Calculated properties

DFT (r2SCAN) run on Sn3GeO5 (P21) finished: nearest-neighbour bond length d(Ge–O) = 1.76 Å, nearest-neighbour bond length d(Sn–O) = 2.08 Å
DFT (r2SCAN) run on pyrite copper ditelluride finished: V/N = 24.4 Å³ per atom
r2SCAN+U run on chromium potassium sulfate (P-3), for T = 300 K finished: median heat-carrier speed in the most thermally conductive direction = 2.6 km/s, median heat-carrier lifetime in the most thermally conductive direction = 2.6 ps
r2SCAN+U run on Cs2CoSiO4 (Cmc21), for T = 300 K finished: lattice contribution to the thermal conductivity along a within one grain of size 100 nm = 1.6 W/(m K), grain-interior phonon thermal conductivity parallel to b at 100 nm grain size = 0.59 W/(m K), phonon thermal conductivity in the c direction inside one 100 nm grain = 1.0 W/(m K)
r2SCAN and r2SCAN+rVV10 run on γ-selenium dioxide (remark: signs depend on the cell's orientation) finished: lattice-mediated part of the Pockels coefficient r51 = -8.16 pm/V, lattice-mediated part of the Pockels coefficient r33 = -6.21 pm/V, lattice-mediated part of the Pockels coefficient r13 = -2.10 pm/V, lattice-mediated part of the Pockels coefficient r42 = -1.94 pm/V, lattice-mediated part of the Pockels coefficient r23 = 0.77 pm/V
HSE06 + spin-orbit coupling run on Ag2CdSiTe3S (Cm), electrons finished: (PF/τ)_max (300 K, abs(S) ≥ 100 μV/K) = 1.5 ×10¹⁰ W/(m K² s), (PF/τ)_max (600 K, abs(S) ≥ 100 μV/K) = 7.6 ×10¹⁰ W/(m K² s), (PF/τ)_max (900 K, abs(S) ≥ 100 μV/K) = 24 ×10¹⁰ W/(m K² s)
DFT (r2SCAN) run on MnGa (R-3m), for T = 600 K (remark: metallic, and in good metals electrons carry most of the heat; the lattice part leaves out scattering by electrons, so may be too high) finished: lattice contribution to the thermal conductivity = 0.98 W/(m K), isotopically pure lattice thermal conductivity = 0.98 W/(m K), κph with boundary scattering for 100 nm grains = 0.91 W/(m K), lattice thermal diffusivity (D_lat) = 0.35 mm²/s, constant-volume heat capacity = 2.80 MJ/(m³ K), heat-capacity-weighted relative anharmonic linewidth (% of phonon frequency) = 5.2
hybrid DFT (HSE06) run on Cs2KRhF6 (Fm-3m) finished: electronic contribution to the dielectric constant = 2.34, n = 1.53, birefringence = 0.000, sub-bandgap reflectance = 0.044, electronic contribution to the polarizability = 13.7 Å³ per formula unit